| Compound | Theory | C–H distance in the transition state, breaking bond [Å] | Transition-state H–O distance for the bond being formed [Å] | Modulus of the imaginary harmonic frequency of the transition structure on a rigid slab [1/cm] | net Bader charge on the adsorbate in the activated complex [e] | Zero-point energy correction to the forward activation energy [eV] |
|---|---|---|---|---|---|---|
| surface reaction CH₃C(O)₂CHC(CH)O* + O* ⟶ CH₃C(O)₂CHC(C)O* + OH* on the Rh(100) slab | rev-vdW-DF2 | 1.37 | 1.30 | 1596 | -1.94 | -0.11 |